Q: What does LAK on r²SCAN geometries give for an O atom (bonded to 2 In and 1 Ga at 1.84 to 2.19 Å) in amorphous In-Ga oxide (In:Ga = 1:1) (defect-free, quenched sample 1) (remark: such values missed their lab check; a learned potential made the glass)?
A: The ¹⁷O QCC (C_Q) is 3.51 MHz.

Q: What does HISS give for a Si vacancy near the interface of Si4O5N2 on Si(001) (8.9 Å into the Si from interface 2, at a site bonded to 4 Si) (remark: one site in one model; a nearby site is lower; a lower state of another sort isn't counted; a broken-symmetry spin state; the same calculation in HSE06 missed its lab check)?
A: The Fermi energy relative to the Si VBM at which charge states +1 and 0 are equally stable is 0.23 eV and the Fermi energy relative to the Si VBM at which charge states 0 and -1 are equally stable is 1.09 eV.

Task: estimate the LAK on r²SCAN geometries result for an O atom (bonded to 4 In; 3.32 Å from the defect) at an O vacancy (charge 0; the missing O was bonded to 4 In; nearest metals In at 2.0 Å, In at 2.1 Å, In at 2.3 Å, In at 2.4 Å and In at 3.5 Å) in amorphous In-Zn oxide (In:Zn = 5:1) (remark: such values missed their lab check; a learned potential made the glass; it may ionize in a larger cell).
Answer: ¹⁷O QCC (C_Q) 2.67 MHz

Task: estimate the r2SCAN result for an O atom (bonded to 1 In and 2 Ga at 1.82 to 2.16 Å) in amorphous 2:1:1 indium-gallium-zinc oxide (no defects, quench #7) (remark: such values missed their lab check; a learned potential made the glass).
Answer: ¹⁷O QCC (C_Q) 5.52 MHz and EFG asymmetry parameter η 0.29

Task: estimate the r²SCAN+rVV10 result for perovskite SrTiO3 with 1 Hf for Ti in 4 formula units ((001) film at -3% biaxial strain, space group P4, pseudocubic axes a ≤ b) (remark: not checked against measurements; for one orientation of the dopants; the cell is polar, so this may be a frozen ferroelectric's response; omits the quantum motion that keeps real SrTiO3 non-polar; includes local shifts around the defects).
Answer: P<sub>ionic</sub> from formal oxidation states 13.1 μC/cm²

Task: estimate the r²SCAN+rVV10 result for C [P63/mmc] (graphitic structure, in tension along [2-1-10], other stresses relaxed).
Answer: volume change at 15% tensile strain 12.7 %, volume change at 17.5% tensile strain 14.6 %, volume change at 18.8% tensile strain 15.4 %, volume change at 19.4% tensile strain 15.6 %, volume change at 20% tensile strain 16.6 % and volume change at 22.5% tensile strain 18.6 %

Q: What does a collision-limit estimate on r²SCAN-D4//PBE0-D3(BJ) give for the gas-phase reaction Te(NCO)2 → Te(NCO) + NCO (remark: not checked against measurements)?
A: The common logarithm of an upper bound on the high-pressure-limit rate constant in s⁻¹ at 200 °C is -8.0, the common logarithm of an upper bound on the high-pressure-limit rate constant in s⁻¹ at 300 °C is -3.4 and the common logarithm of an upper bound on the high-pressure-limit rate constant in s⁻¹ at 400 °C is -0.2.

Task: estimate the B2GP-PLYP-D3(BJ)//ωB97X-D3(BJ) result for the gas-phase dissociative ionization e⁻ + AlH(NHtBu) → Al(NHtBu) + H⁺ + 2 e⁻ (remark: not checked against measurements).
Answer: E<sub>th</sub> (thermochemical, 0 K) 15.33 eV

Task: estimate the rev-vdW-DF2 result for the band of the Si-N stretch of NH bonded to Hf and Si (mixed with the motion of the slab's own bonds; one mode per cell) at the reacting site after the step N-H* + Hf(NMe2)4 → N-Hf(NMe2)3* + HNMe2 on NH<sub>2</sub>/NH-terminated β-Si<sub>3</sub>N<sub>4</sub>(0001) (6.0 NH<sub>2</sub> nm⁻², 6.0 NH nm⁻²) (cell area 1.5 nm²) (remark: such values missed their lab check in r2SCAN+rVV10; the product may have lower forms).
Answer: harmonic frequency ω 865 cm-1

Task: estimate the HSE06 on r²SCAN geometries result for an O atom (bonded to 1 In, 1 Ga and 2 Zn; 2.73 Å from the defect) at interstitial H (charge +1; as a hydroxyl; nearest metals Ga at 2.4 Å, Ga at 2.4 Å, In at 2.9 Å, In at 3.1 Å and Ga at 3.1 Å) in amorphous In-Ga-Zn oxide (In:Ga:Zn = 2:2:1) (remark: such values missed their lab check; a learned potential made the glass).
Answer: ¹⁷O QCC (C_Q) 3.44 MHz

Q: What does r²SCAN ΔSCF on r²SCAN+rVV10 geometries give for a Cl atom (in C3H7Cl2Si; bonded to Si; accepting an H bond from O; one of 2 alike) of the adsorbed product of the step O-H* + Si(nPr)Cl3 → O-Si(nPr)Cl2* + HCl on α-cristobalite SiO<sub>2</sub>(101) surface with 4.9 single silanol groups per nm² (θ = 0.61 nm⁻²) (remark: its lab check passed, but had no case like this; the product may have lower forms)?
A: The BE(Cl 2p3/2) relative to E<sub>vac</sub> of the surface prior to adsorption (single-line experimental calibration) is 205.76 eV.

Task: estimate the HSE06 band edges on the r²SCAN+rVV10 line-up result for a shorted capacitor of monoclinic (P21/c) ZrO2 (001) between Ti-ended TiN(111) electrodes (8 cation planes thick, clamped to the polar phase's lattice, twofold axis a along the polar phase's long axis, rock-salt TiN strained to fit the film, abrupt single-domain model) (remark: this method missed its lab check).
Answer: electron injection barrier (average of top and bottom contacts) 0.83 eV and average p-type Schottky barrier height of the two interfaces 4.52 eV

Task: estimate the detailed balance with unit sticking on optB88-vdW//rev-vdW-DF2 result for PF<sub>3</sub>/PtSi(011), Si-terminated, axes b < a < c (remark: the same calculation in rev-vdW-DF2 missed its lab check on binding energies).
Answer: log10 of the rate constant for desorption in s⁻¹ at 200 °C 12.7, log10 of the rate constant for desorption in s⁻¹ at 300 °C 13.3 and log10 of the rate constant for desorption in s⁻¹ at 400 °C 13.7

Q: What does PBEsol ΔSCF on r²SCAN geometries give for the Ge–H complex (Ge<sub>Si</sub>–H<sub>i</sub>) in 4H-SiC (4H polytype, charge +1, on the Si site with 4 C at 1.89 to 1.90 Å, atom: C with 1 H at 1.11 Å, 3 Si at 1.93 to 2.03 Å and 1 Ge at 2.04 Å, 1.1 Å from the defect) (remark: such values missed their lab check; it made C-H's shift too negative)?
A: The C 1s BE shift referenced to the same crystallographic site in the pristine host is 1.38 eV and the C 1s binding energy minus its site-averaged value in the defect-free lattice is 1.41 eV.

Q: What does r2SCAN give for an O atom (bonded to 1 In, 2 Ga and 1 Zn; 3.78 Å from the defect) at an O vacancy holding two H (charge +2; as one H on metal and a hydroxyl; the missing O was bonded to 3 Ga; nearest metals Ga at 1.6 Å, Ga at 2.1 Å, Ga at 2.7 Å, Ga at 2.9 Å and In at 3.4 Å) in melt-quenched amorphous InGaZnO<sub>4</sub> (quench rate 3 K/ps) (remark: not checked against measurements; a learned potential made the glass; includes a lasting rearrangement of the glass; without the cell's charged background, about 0.2 eV higher per unit of positive charge; with the core hole its sign may differ)?
A: The ΔE<sub>B</sub>(O 1s, initial state) with respect to the pristine-film O average is 0.28 eV and the initial-state chemical shift of the O 1s XPS binding energy from the same atom's defect-free value is -0.12 eV.

Task: estimate the r²SCAN+rVV10 result for rutile TiO2 with 1 La for Ti and 1 Ta for Ti in 8 formula units (lowest arrangement found, stress-free, space group P1, the ideal rutile cell's axes a ≤ b) (remark: not checked against measurements; the rutile cell is partly reconstructed; the cell is polar, so this may be a frozen ferroelectric's response; undoped rutile TiO2 comes out much too soft; includes local shifts around the defects).
Answer: P<sub>ionic</sub> from formal oxidation states 19.0 μC/cm²